First-principles data

crystal; space group; case; method; remark; result
orthorhombic (Pca2_1) Hf0.5Zr0.5O2(001) ferroelectric capacitor with Mo(110) electrodes at zero bias; -; 8 cation planes thick, ordered alloy, bcc Mo strained to fit the film, abrupt single-domain model, polarization counted from cubic fluorite, with 1/2 O removed for each outermost cation at its top interface; LDA on r²SCAN+rVV10 geometries; "not checked against measurements; such voltages were far off in lab checks, mostly with the wrong sign"; built-in voltage (top electron barrier minus bottom, at zero displacement field) -0.27 V
splitting of the adsorbed acetylacetonate complex PtO(acac) into surface-bound Pt(acac) and O species on Pt(111); -; acac: acetylacetonate; r²SCAN+rVV10//rev-vdW-DF2; the same calculation in rev-vdW-DF2 missed its lab check; activation barrier from the adsorbed reactant 0.77 eV
rearranged bare monoclinic HfO2(001) after adsorption of 5.7 HCl/nm²; -; removal of one surface atom as H2O(g), A = 1.05 nm² per surface cell; RPBE//r²SCAN+rVV10; "not checked against measurements; a rebuilt layer, which a real surface needn't reach; an upper bound"; removal energy (at the easiest site found, with any ligands taken from the surface) 0.67 eV
Mg-doped wurtzite ZnO with Mg on 66.7% of cation sites; -; (0001)-oriented film at +1% epitaxial strain, biaxial, one Mg32Zn16O48 special quasirandom structure, uniform switching through the hexagonal layered (h-BN-type) phase; PBEsol; not checked against measurements; "switching barrier 83.5 meV per formula unit; energy of the reversed state relative to the start, with the dopants left in place -0.3 meV per formula unit"
RuCp2 adsorbed on hydroxylated monoclinic ZrO2(-111), with 4.5 bridging OH per nm²; -; adsorbed without dissociation, 0.75/nm²; RPA@PBEsol//r²SCAN+rVV10; not checked against measurements; adsorption energy (negative if bound) -0.64 eV
InGaZnO4 (amorphous, low density, 5.24 g/cm³); -; Zn atom (bonded to 4 O at 1.92 to 2.18 Å), melt-quench model no. 4, without defects; LAK on r²SCAN geometries; "such values missed their lab check; a learned potential made the glass"; quadrupole coupling C_Q of ⁶⁷Zn 32.5 MHz
wurtzite GaN with 4.17% Mg and 4.17% Ti on the cation sublattice; -; zero external stress, single Ga44Mg2Ti2N48 SQS cell, lowest-lying free (unconstrained) switching path found, 48-f.u. cell; PBEsol; not checked against measurements; switching barrier 105.4 meV per formula unit
Li interstitial in a-Ta3N5; -; defect charge +1, energetically preferred site of each cell, arithmetic mean over cells; r2SCAN; a learned potential made the glass; "Bader charge of Li 0.90 e; net spin moment 0 μB"
layered hexagonal (held flat) AlN with Dy on 4.17% of the cation sites; -; stress-free, one quasi-random Al46Dy2N48 cell; HSE06 on r²SCAN+rVV10 geometries; not checked against measurements; energy relative to the wurtzite phase 223.6 meV per formula unit
the gas-phase reaction SiH3(OSiMe3) → SiH2 + SiMe3(OH); -; -; transition-state theory on ωB97M(2)//PBE0-D3(BJ); not checked against measurements; "log10 of the high-pressure rate constant in s⁻¹ (200 °C) -24.1; log10 of the high-pressure rate constant in s⁻¹ (300 °C) -17.5; log10 of the high-pressure rate constant in s⁻¹ (400 °C) -12.9"
amorphous Ga-Zn oxide (Ga:Zn = 1:1); -; "Zn atom (bonded to 5 O; 3.78 Å from the defect) at interstitial H (charge -1; as H on metal; nearest metals Zn at 1.7 Å, Zn at 1.9 Å, Ga at 2.4 Å, Ga at 3.2 Å and Zn at 3.3 Å)"; r2SCAN; "such values missed their lab check; a learned potential made the glass; usually not the lowest form at this charge; the sign means little, as η is near 1"; "quadrupole coupling C_Q of ⁶⁷Zn 14.9 MHz; field-gradient asymmetry η 0.99"
HfO2/SiO2 on Si0.75Ge0.25(001) strained to Si; -; "Si atom (bonded to 4 Si at 2.38 to 2.39 Å; 1.6 Å into the Si0.75Ge0.25 from the Si0.75Ge0.25/SiO2 interface at the channel's lower face) in a stack"; r²SCAN ΔSCF on HSE06 geometries; "atoms' shifts narrowly missed their lab check; one small model of the interface; the alloy is an ordered stand-in; the frozen core made Si's shifts 12% too large in test molecules"; core-level Si 2p binding-energy shift (relative to the mean line inside the Si0.75Ge0.25) -0.11 eV
hexagonal rhodium monoboride; -; -; r²SCAN + Boltzmann transport; this method missed its lab check; "phonon-limited resistivity at 373 K (along a) 11.5 μΩ cm; phonon-limited resistivity at 373 K (along c) 7.47 μΩ cm; phonon-limited resistivity at 373 K (averaged over directions) 9.75 μΩ cm"
β-Si3N4; P63/m; Cr on Si's site, in its lowest form at each charge; HSE06; "the supercell may bias an open shell's anisotropy; not checked against measurements"; "change in formation energy at a hydrostatic volume change of -1.5% (charge -2, Fermi level at the valence band top) 274 meV; change in formation energy at a hydrostatic volume change of +1.5% (charge -2, Fermi level at the valence band top) -275 meV; change in formation energy at -2% biaxial strain in the (001) plane (charge -2, Fermi level at the valence band top) 452 meV; change in formation energy at +2% biaxial strain in the (001) plane (charge -2, Fermi level at the valence band top) -553 meV; change in formation energy at -1% strain under uniaxial stress along [100] in the most favourable orientation (charge -2, Fermi level at the valence band top) 0 meV; change in formation energy at +1% strain under uniaxial stress along [100] in the most favourable orientation (charge -2, Fermi level at the valence band top) -120 meV"
gas-phase ion-pair formation e⁻ + Ni(CO)3(PMe3) → Ni(CO)2(PMe3)⁻ + CO⁺ + e⁻; -; -; PBE0-D3(BJ)//ωB97X-D3(BJ); "not checked against measurements; the double hybrid and the other functionals disagree"; thermochemical threshold energy at 0 K 14.82 eV
a-Al2O3 (7.2 OH/nm²); -; "reaction [C5H7O2]* + Mo(cht)(CO)3 → [C5H7O2]Mo(cht)(CO)2* + CO (Mo(cht)(CO)3 = tricarbonyl(cycloheptatriene)molybdenum) at a full inhibitor layer of acetylacetone (enol) (bound by Hacac + OH* → C5H7O2* + H2O; 3.6 per nm²), slab cell with a surface area of 1.11 nm²"; r²SCAN+rVV10; "not checked against measurements; one patch of a glass that a learned potential made; the separated products may be too high; the slab has a lower form"; reaction energy (from the separated reactants to the separated products) 1.49 eV
1L MoS2 covered by amorphous HfO2; -; "O atom (bonded to 3 Hf at 2.00 to 2.30 Å; 3.5 Å from the defect's centre; 6.7 Å into the amorphous HfO2 from the interface) at an O vacancy (charge +2; 6.1 Å into the amorphous HfO2 from the interface) in a stack"; HSE06 ΔSCF on HSE06+D3(BJ) geometries; "atoms' shifts narrowly missed their lab check; one small model of the interface; includes a wider rearrangement of the stack"; core-level O 1s binding-energy shift (relative to the same atom without the defect) 0.95 eV
isolated AlN(11-20) slab of 8 cation planes built from the P6_3mc wurtzite phase; -; nothing adsorbed on either face; PBEsol on r²SCAN+rVV10 geometries; not checked against measurements; "surface energy (mean of both faces) 2.44 J/m²; energy relative to the bulk wurtzite (P63mc) phase 509.2 meV per cation; magnitude of the difference between its faces' vacuum levels 0.01 eV"
amorphous ternary oxide containing indium and zinc in a mole ratio of 1 to 5; -; "Zn atom (bonded to 5 O; 3.92 Å from the defect) at an O vacancy holding one H (charge -1; as H on metal; the missing O was bonded to 1 In and 3 Zn; nearest metals Zn at 1.8 Å, Zn at 2.2 Å, In at 2.3 Å, Zn at 2.5 Å and Zn at 3.1 Å)"; LAK on r²SCAN geometries; "such values missed their lab check; a learned potential made the glass; it may ionize in a larger cell; metals trap two of the electrons, and in HSE06 such forms are almost never as stable as charge +1"; quadrupole coupling C_Q of ⁶⁷Zn 31.8 MHz
clean Mo(110) surface; -; S atom (bonded to H and C, and to 2 Mo of the surface) of intact adsorbed HexSH, surface concentration Γ = 0.89 nm⁻²; r²SCAN on r²SCAN+rVV10 geometries; at best metastable, as a reacted form is lower; "Bader charge of S (ground state) -0.25 e; Bader charge of S (with the core hole, counting its charge) -0.39 e; adsorbate's gain of Bader electrons with the core hole (which overstates the charge transfer) 0.78"
otherwise Cl-passivated Si(001)-2×1 surface; -; reaction Ge2H6(g) → GeH3* + GeH3* (dissociative adsorption) at the two atoms of one dimer (bare Si and bare Si), lateral cell area of 2.36 nm²; transition-state theory on r²SCAN+rVV10; "this method missed its lab check on barriers; a lower path may exist"; "log10 of the rate of crossing the barrier in s⁻¹ (from the gas at 1 Torr, per free site, 400 °C) 0.5; log10 of the rate of crossing the barrier in s⁻¹ (from the gas at 1 Torr, per free site, 600 °C) 0.9; log10 of the rate of crossing the barrier in s⁻¹ (from the gas at 1 Torr, per free site, 800 °C) 1.1; log10 of the rate of crossing the barrier in s⁻¹ (from the gas at 1 Torr, per free site, 1000 °C) 1.3; log10 of the rate constant of crossing the barrier in s⁻¹ (from the adsorbed state, 400 °C) 6.3; log10 of the rate constant of crossing the barrier in s⁻¹ (from the adsorbed state, 600 °C) 7.8"
AlB2-type tantalum diboride; P6/mmm, hexagonal; single-crystalline, (0001) top surface, I ∥ [11-20], specularity parameter p = 0 at all surfaces; r²SCAN + a Boltzmann size-effect model; "not checked against measurements; its bulk resistivity comes from a calculation that missed its lab check"; "thin-film resistivity at 295 K (5 nm thick) 17.5 μΩ cm; thin-film resistivity at 295 K (10 nm thick) 14.6 μΩ cm; thin-film resistivity at 295 K (20 nm thick) 13.1 μΩ cm"
monoclinic ZrO2(001) on amorphous SiO2; -; mean line of the regular O atoms inside the amorphous SiO2 in a stack; PBEsol on HSE06 geometries; one small model of the interface; standard deviation over atoms of the initial-state O 1s shift 0.16 eV
hafnon (hafnium(IV) silicate); -; F on the O site adjacent to an O vacancy defect, charge +1, atom: O with 1 Si at 1.65 Å and 2 Hf at 2.12 to 2.24 Å, 2.4 Å from the defect; PBEsol ΔSCF on r²SCAN geometries; such values missed their lab check; core-level O 1s binding-energy shift (relative to the perfect crystal) 0.42 eV